First-principles data

Formula & Case & Functional & Remark & Result \\
\hline
reaction Co(EtCp)* → Co(cyclo[C(CHCH3)CHCHCHCH])* + H* on Co/Si-terminated CoSi2(110) & - & rev-vdW-DF2 & this method puts whole depositions too far uphill; the surface itself rearranges & ΔE_rxn (species adsorbed separately) -0.08 eV \\
a-InGaZnO (In:Ga:Zn = 1:3:6) & Ga atom (bonded to 4 O; to 5 O without the defect; 2.26 Å from the defect) at an O vacancy holding one H (charge +1; as H on metal; the missing O was bonded to 1 Ga and 3 Zn; nearest metals Zn at 1.6 Å, Ga at 2.3 Å, Zn at 2.5 Å, Ga at 3.0 Å and Zn at 3.2 Å) & HSE06 on r2SCAN geometries & such values missed their lab check; a learned potential made the glass & NQCC C_Q for Ga-71 19.4 MHz \\
clean Rh(111) surface & band of the skeletal bend at Ni bonded to three C and three Rh (mixed with the skeletal bend at C bonded to Ni and O; Rh-C stretch of C bonded to Ni, O and Rh; one mode per cell) at the reacting site after the step Ni(CO)4 → Ni(CO)3* + CO*, slab model with a cell area of 1.0 nm² & rev-vdW-DF2 & such values missed their lab check in r2SCAN+rVV10; the product may have lower forms & harm. freq. 468 cm⁻¹ \\
the reaction H2O* → OH* + H* on Si-terminated NiSi2(111) precovered with 15.6 Si per nm² & 1.15 nm² cell & RPBE//rev-vdW-DF2 & the surface itself rearranges; it binds differently on the clean surface & transition-state destabilisation relative to the clean surface, both energies referenced to the gas (positive = less stable) 0.03 eV \\